Computed values

rSCAN predicts that tetragonal CaRu₂BSnSi (P4mm) (remark: doubtful: it includes the strain energy of another functional's geometry) has an energy of mixing from CaRu2BSi2 and CaRu2BSn2 in the P4/mmm structure of -29.44 meV/atom.